formula	case	method	remark	result
amorphous InGaZnO4 of low density (5.24 g/cm³)	O atom (bonded to 2 In and 1 Ga; 3.29 Å from the defect) at an O vacancy (charge 0; the missing O was bonded to 2 Ga and 1 Zn; nearest metals Zn at 1.4 Å, Ga at 1.7 Å, Ga at 2.8 Å, Ga at 3.6 Å and In at 3.7 Å)	HSE06 on r²SCAN geometries	such values missed their lab check; a learned potential made the glass	NQCC C_Q for ¹⁷O 5.06 MHz
the gas-phase reaction BEtCl2 → BHCl2 + C2H4	-	ωB97M-V//PBE0-D3(BJ)	not checked against measurements	enthalpy of reaction at 298 K 146.5 kJ mol⁻¹; reaction Gibbs free energy at 298 K and 1 bar 102 kJ mol⁻¹; reaction Gibbs free energy at 500 K and 1 bar 72 kJ mol⁻¹; reaction Gibbs free energy at 700 K and 1 bar 42 kJ mol⁻¹